First-principles data

crystal, space group, case, functional, energy given off on taking up H2S [eV per molecule], mass that the first step takes up as H2S [%]
NiRuGa2, P4/mmm, species: H2S, DFT-r2SCAN, 0.81, 2.3